Computed values

Calculations on a vacant hafnium site (VHf) in monoclinic hafnia (charge +1, spin 1/2, about C1 symmetry, nucleus: Hf with 7 O at 2.04 to 2.22 Å, 2.22 Å from the atom with the most spin) with PBEsol on HSE06 geometries (remark: a lower, rearranged state exists; the state is in doubt; the isotropic part lacks core polarization) yield an isotropic ¹⁷⁷Hf hyperfine coupling a of -9.46 MHz and an axial ¹⁷⁷Hf hyperfine coupling b (A∥ = a + 2b) of -0.46 MHz.

With r²SCAN on HSE06 geometries, we obtain for C on O's site next to a vacancy of O in HfZrO4 in Pc (polar orthorhombic phase, Hf and Zr in alternate (001) planes, charge +1, spin 1/2, on the O site with 2 Hf and 2 Zr at a mean 2.19 Å and the O site with 2 Hf and 2 Zr at a mean 2.19 Å, about C1 symmetry, nucleus: Hf with 7 O at 2.03 to 2.26 Å, 4.45 Å from the atom with the most spin) (remark: this charge is never the stable one; the isotropic part lacks core polarization) an isotropic ¹⁷⁷Hf hyperfine coupling a of 17.8 MHz and an axial ¹⁷⁷Hf hyperfine coupling b (A∥ = a + 2b) of 1.39 MHz.

Calculations on a vacant hafnium site (VHf) in hafnon (hafnium silicate) (charge -3, spin 1/2, about Cs symmetry, nucleus: Hf with 8 O at 2.11 to 2.26 Å, 4.56 Å from the atom with the most spin) with DFT-HSE06 (remark: this charge is never the stable one; the isotropic part lacks core polarization) yield an isotropic ¹⁷⁷Hf hyperfine coupling a of -1.48 MHz and an axial ¹⁷⁷Hf hyperfine coupling b (A∥ = a + 2b) of -0.06 MHz.